Calculated properties

Hf2Ti2N4Br3Cl in Pm / PBE+D3(BJ) (remark: doubtful) / directional harmonic mean hole mass ⟨1/mh*⟩⁻¹ 0.458 mₑ
ScAsSe2Te in R3m, #160 / r2SCAN+D3(BJ) / directional harmonic mean hole mass ⟨1/mh*⟩⁻¹ 0.173 mₑ
BaPbSn2F8 in C2/m / rev-vdW-DF2 / directional harmonic mean hole mass ⟨1/mh*⟩⁻¹ 2.656 mₑ
Sn4TeS3Se4 in P3m1, #156, 2D sheet, 1L / DFT-r2SCAN / directional harmonic mean hole mass ⟨1/mh*⟩⁻¹ 0.440 mₑ
PtPdSe2S2, sheet / DFT-r2SCAN / directional harmonic mean hole mass ⟨1/mh*⟩⁻¹ 0.874 mₑ
3R-WS2 in R3m, sheet, 1 layer / r2SCAN+D3(BJ) (remark: doubtful) / directional harmonic mean hole mass ⟨1/mh*⟩⁻¹ 0.395 mₑ
NaLi7B4O10 in P1, #1 / DFT (LDA) / directional harmonic mean hole mass ⟨1/mh*⟩⁻¹ 2.801 mₑ
ScGe2SbSe5 in P3m1, #156 / rev-vdW-DF2 (remark: doubtful) / directional harmonic mean hole mass ⟨1/mh*⟩⁻¹ 0.927 mₑ